Computed values

crystal  space group  system  functional  remark  VBM depth below vacuum [eV]
(001) F1 O1 Sm1 surface  No. 62  3.4-Å-thick slab  r2SCAN meta-GGA  -  5.85
(010) Cd3 S2 Te1 surface  No. 43  19.2-Å-thick slab  r2SCAN meta-GGA  -  5.93
(001) ordered Ge₀.₅Si₀.₅O₂ surface  No. 113  5.6-Å-thick slab  revTPSS  -  8.03
(010) ordered Mg₀.₂Zn₀.₈Se₀.₈Te₀.₂ surface  No. 44  6.1-Å-thick slab  HSE12  -  5.98
(010) Cu1 Ge1 P3 Si1 surface  No. 8  7.5-Å-thick slab  BEEF-vdW  -  5.38
(112̄0) Br1 Cs1 F6 surface  No. 166  14.4-Å-thick slab  HSE06 hybrid DFT  -  8.82
(001) Ba2 Li3 N4 Nb1 surface  No. 15  9.6-Å-thick slab  HISS+SOC  -  3.71
(010) Au1 Sb1 Sn1 Te3 surface  No. 11  4.3-Å-thick slab  vdW-DF2  -  4.88
BeCdSe2  Pmc21  (010) surface, 13.9 Å film  HSE06 hybrid DFT  -  5.94
La2PdNiSb2  P-6m2  (11-20) surface, 9.0 Å film  vdW-DF2  -  4.19
AcGaF6  R-3m  (11-20) surface, 7.1 Å film  GAM  -  9.10
(010) Ba1 Sb2 Zn2 surface  No. 62  9.0-Å-thick slab  HSE06 hybrid DFT  -  3.98
(112̄0) Bi1 Cs1 F6 Hg1 surface  No. 149  9.4-Å-thick slab  r2SCAN meta-GGA  -  6.73
CdHg2Se2Te  Cmc21  (100) surface, 6.6 Å film  DFT-LDA  -  5.71
Ge2 Sb2 Se5  No. 164  freestanding sheet, 1L nanosheet  r2SCAN meta-GGA  -  5.28
(010) As1 Mg1 P1 Si1 surface  No. 9  12.4-Å-thick slab  DFT-LDA  -  5.44
MgCd2ZnS4  R3m  (11-20) surface, 10.0 Å film  HISS  -  7.05
SnSi3  Imm2  (010) surface, 13.2 Å film, hydrogen-capped  HSE06 hybrid DFT  -  4.61
MgZn2N2  P-3m1  (11-20) surface, 8.3 Å film  HISS  -  5.38
(100) Hg1 Sn1 Te4 Tl2 surface  No. 121  16.8-Å-thick slab  DFT (PBEsol)  -  4.97
(112̄0) Au1 Ba2 N1 surface  No. 166  10.0-Å-thick slab  DFT (PBEsol)  -  2.62
ordered W₀.₅Mo₀.₅SSe  No. 12  freestanding sheet, 2L  vdW-DF3-opt2  -  6.05
Tl3ClBr2  Immm  (010) surface, 13.0 Å film  r²SCAN+rVV10  -  5.59
(100) ordered In₀.₆Ga₀.₄P₀.₂Sb₀.₈ surface  No. 44  4.4-Å-thick slab  DFT (PBEsol)  -  4.71
CsNiBr3  P63/mmc  (11-20) surface, 14.8 Å film  DFT-LDA  -  5.12
(010) Ba1 Cu1 Se3 Y1 surface  No. 11  8.2-Å-thick slab  HISS  -  5.61
(010) ordered InP₀.₄As₀.₄Sb₀.₂ surface  No. 8  6.5-Å-thick slab  DFT (PBEsol)  -  4.96
V2S3  R-3c  (11-20) surface, 8.4 Å film  HSE06 hybrid DFT  -  5.71
Ba1 F1 Sb1 Se2  No. 14  freestanding sheet, 2L  HSE12+SOC  -  6.13
(101) As1 Ba1 Ca1 F1 surface  No. 129  8.4-Å-thick slab  TASK  doubtful: the cells may differ in a second way, such as a distortion that only some of them made, so their differences needn't come from the stated change  3.20
(110) ordered Sc₀.₅In₀.₂₅Al₀.₂₅N surface  No. 123  6.7-Å-thick slab  HSE12  -  4.62
(001) orthorhombic LuGaO₃ surface  -  10.3-Å-thick slab  r2SCAN meta-GGA  -  6.47